First-principles data

Q: What does HSE give for Cs2LiSiSe in P-42m?
A: The calculated Eg is 2.08 eV.

Task: estimate the r²SCAN result for Sc3Nb6C8 in P-31m.
Answer: elastic shear modulus 158 GPa and E 383 GPa